First-principles data

Interstitial O complexed with interstitial O in α-quartz silicon(IV) oxide (charge 0, spin 1, about C1 symmetry, nucleus: O with 2 Si at 1.60 to 1.61 Å, 2.47 Å from the atom with the most spin) was studied in DD-PBE0 on HSE06 geometries, where its isotropic ¹⁷O hyperfine coupling a equals 2.86 MHz, its axial ¹⁷O hyperfine coupling b (A∥ = a + 2b) equals 0.36 MHz, its quadrupole coupling eQVzz/h of ¹⁷O equals -6.51 MHz and its net spin on the atom (in its Voronoi cell) equals 0.000 electrons.
A vacant O site complexed with a Ti substitutional on Hf in monoclinic hafnium(IV) oxide (space group P2₁/c) (charge -2, spin 1, on the O site with 4 Hf at a mean 2.20 Å, about C1 symmetry, nucleus: O with 2 Hf at 1.98 to 2.04 Å and 1 Ti at 2.17 Å, 2.17 Å from the atom with the most spin) was studied in HSE, where its isotropic ¹⁷O hyperfine coupling a equals 2.58 MHz, its axial ¹⁷O hyperfine coupling b (A∥ = a + 2b) equals -0.65 MHz, its net spin on the atom (in its Voronoi cell) equals 0.034 electrons and its net s spin on the atom (in its PAW sphere) equals -0.001 electrons.